According to PBEsol, a (100)-cut slab of GaAl₂As₃ (about 8 Å thick ({110} on the underlying cubic axes), with Sb for the outermost As) has an E_vac − E_CBM of 3.96 eV.